{"compound": "InGaZnO4", "space_group": "P2/m, No. 10", "system": "complex formed by a zinc-on-gallium antisite and substitutional lithium on the zinc site, with its cations ordered, in its lowest form at each charge", "method": "DD-r2SCAN", "remark": "its two charges lie on unlike sites or axes; not checked against measurements", "charge-state transition level (+/0) referenced to the VBM [eV]": 1.02, "pressure coefficient of the energy separation from the VBM up to the (+1/0) level [meV/GPa]": -10, "pressure coefficient of EC − ε(+1/0) [meV/GPa]": 33}
{"compound": "t-HfO2", "system": "substitutional nitrogen on the oxygen site", "method": "G0W0 from r2SCAN + r2SCAN relaxation energies", "remark": "a charge may not be stable; the host's gap may be too narrow; not converged with the cell's size; not checked against measurements", "charge-state transition level (4+/3+) referenced to the VBM [eV]": 1.81, "charge-state transition level (2+/+) referenced to the VBM [eV]": 2.03}
{"compound": "Pt substitutional at the Mo site of freestanding single-layer 2H-MoSe2", "method": "dielectric-dependent range-separated hybrid r2SCAN", "remark": "such values missed their lab check", "charge-state transition level (0/-) referenced to the VBM [eV]": 1.62, "charge-state transition level (0/-) under the CBM [eV]": 0.81, "(0/-1) charge transition level relative to the vacuum level [eV]": -4.36}
{"compound": "As substitutional at the S site of freestanding single-layer 2H-WS2", "method": "r2SCAN+rVV10 + spin-orbit coupling", "remark": "a carrier spreads over the cell; such values missed their lab check", "charge-state transition level (0/-) referenced to the VBM [eV]": 0.47, "charge-state transition level (0/-) under the CBM [eV]": 1.25, "(0/-1) charge transition level relative to the vacuum level [eV]": -5.26}
{"compound": "diamond cubic Si", "space_group": "Fd-3m", "system": "C on Si's site next to a vacancy of Si, net spin 1 μB at charge +1 and 0 μB at charge 0", "method": "DD-r2SCAN", "remark": "the spin is unsure; may be a broken-symmetry spin state", "charge-state transition level (+/0) referenced to the VBM [eV]": 0.19, "charge-state transition level (+/0) under the CBM [eV]": 0.96}
{"compound": "Co substitutional at the W site of freestanding single-layer 2H-WSe2", "method": "HSE06 hybrid DFT", "remark": "a charge is only barely stable; such values missed their lab check", "charge-state transition level (-/2-) referenced to the VBM [eV]": 2.07, "charge-state transition level (-/2-) under the CBM [eV]": 0.01, "(-1/-2) charge transition level relative to the vacuum level [eV]": -3.41}
{"compound": "α-GaN", "system": "complex formed by substitutional fluorine on the nitrogen site and substitutional arsenic on the nitrogen site, in its lowest form at each charge", "method": "DD-r2SCAN", "remark": "its two charges lie on unlike sites or axes; not checked against measurements", "charge-state transition level (2+/0) referenced to the VBM [eV]": 2.44, "pressure coefficient of the energy separation from the VBM up to the (+2/0) level [meV/GPa]": -2, "pressure coefficient of EC − ε(+2/0) [meV/GPa]": 40}
{"compound": "m-ZrO2", "system": "substitutional arsenic on the zirconium site", "method": "r2SCAN with HSE06 band edges", "remark": "the host's gap may be too narrow; this method missed its lab check", "charge-state transition level (+/-) referenced to the VBM [eV]": 2.32, "charge-state transition level (+/-) under the CBM [eV]": 2.89}